| Crystal | Space group | Case | Functional | Remark | Result | measured |
|---|---|---|---|---|---|---|
| Cs$_2$LiTlF$_6$ | Fm-3m, no. 225 | - | HSE06 | - | calculated band gap 5.45 eV | - |
| Lu$_3$TaO$_7$ | P-1, no. 2 | - | r2SCANh | - | enthalpy of formation -3.69 eV atom⁻¹ | - |
| LuNbO$_4$ | P2/c, no. 13 | - | PBE | - | magnetic moment 0.00 μ_B/atom | - |
| WOBr$_3$ | C2/m, no. 12 | - | r2SCAN+U+rVV10 | - | calculated band gap 0.88 eV | - |
| natrophilite (NaMnPO$_4$) | - | - | HSE06 | - | calculated smallest valence-to-conduction band separation at the same k-point 5.17 eV; density ρ 3.44 g/cm^3 | density 3.41 g/cm³ (natrophilite, single crystal) |
| Li5Be2N3 | P-1 | - | a learned potential, on a structure that the potential relaxed and DFT didn't | - | MLIP-relaxed volume (no DFT relaxation) 8.94 Å³ per atom; formation energy from a machine-learning potential on its own relaxed structure without DFT relaxation -0.717 eV atom⁻¹; ML-potential decomposition energy (negative if stable, structure relaxed by the potential and not by DFT) 63 meV/atom | - |
| RbGd$_3$O$_4$F$_2$ | P-3m1, no. 164 | - | a learned potential, harmonic, on a structure that the potential relaxed and DFT didn't | - | minimum optical mode frequency at Γ from a machine-learning force field (MLFF, imaginary modes negative) 62 1/cm; ML-potential frequency of the top Gamma-point phonon excluding the LO shift 637 1/cm; lowest vibrational wavenumber among modes that double the unit cell (machine-learned force field, negative when imaginary) -63 1/cm; imaginary soft-mode frequency from an ML potential (most negative value, 0 if none) -83 1/cm; highest phonon wavenumber calculated with a machine-learning force field 639 1/cm | - |
| PbMgO$_3$ | R3c, no. 161 | - | PBEsol, at 300 K with vibrations | - | PBEsol volume at 300 K including vibrational effects 12.28 Å³ per atom | - |
| Pd$_2$OCl$_2$ | I4$_1$/amd, no. 141 | - | HSE06 | - | calculated band gap 2.52 eV | - |
| Ba$_3$GaGeH$_5$ | R3m, no. 160 | - | a fit to the RPA's screening (on r2SCAN's bands) | - | inverse range of the dielectric screening 1.13 Å⁻¹ | - |
| KMo2Br5F2 | C2 | - | r2SCAN | - | maximum altermagnetic spin splitting 0.14 eV; average altermagnetic (AM) splitting of opposite-spin bands 0.024 eV; altermagnetic (AM) stabilisation energy ΔE = min(E$_{non}$-AM) − min(E$_{AM}$) 0.5 meV per magnetic atom | - |
| Na$_2$MnSe$_3$ | C2/m, no. 12 | - | r2SCAN+rVV10 | - | V/N 21.6 Å³ per atom | - |
| Cr2MoO6 | P42/mnm | - | r2SCAN+U | - | density ρ 5.29 g/cm^3; signed distance to the hull of all other phases (positive above) 12 meV/atom | - |
| Ce$_3$Au$_3$Bi$_4$ | I-43d, no. 220 | - | r2SCAN+rVV10 | the magnetic order is undecided | max. atomic moment 1.01 μB; μ_0M_s 0.13 T | - |
| KCrCl3 | I4/mcm | - | r2SCAN+U | - | magnetic moment 0.80 μ_B/atom | - |
| Y$_2$CuTiO$_6$ | P-6m2, no. 187 | - | r2SCAN+U | the magnetic order is undecided | max. atomic moment 0.73 μB; μ_0M_s 0.11 T; abs(P(E$_F$)) 34 %; energy gain of the FM state over the most stable alternative spin configuration 0.0 meV per magnetic atom | - |
| Nb3W3Re2C2 | P4mm | no spin | r2SCAN | - | rigidity modulus 167 GPa; Young's modulus 422 GPa | - |
| SrAl2H2 | P-3m1 | - | r2SCAN | - | enthalpy of formation -0.37 eV atom⁻¹ | - |
| KHBPO$_5$ | Cc, no. 9 | - | r2SCAN | - | enthalpy of formation -2.25 eV atom⁻¹ | - |
| K$_8$Te$_7$ | P-6m2, no. 187 | - | PBE | - | magnetic moment 0.00 μ_B/atom | - |
| Zr$_3$Pd$_3$Ga$_2$Te | P3m1, no. 156 | - | r2SCAN | - | calculated smallest valence-to-conduction band separation at the same k-point 0.56 eV | - |
| UNb$_3$ | Fm-3m, no. 225 | - | r2SCAN | - | enthalpy of formation 0.11 eV atom⁻¹ | - |
| LiNiBr3 | R3c | - | r2SCAN+U+rVV10 | - | maximum altermagnetic spin splitting 0.17 eV; altermagnetic (AM) stabilisation energy ΔE = min(E$_{non}$-AM) − min(E$_{AM}$) 15.9 meV per magnetic atom | - |
| Nb7C3Te8 | P-3m1 | - | PBE | - | V/N 22.5 Å³ per atom | - |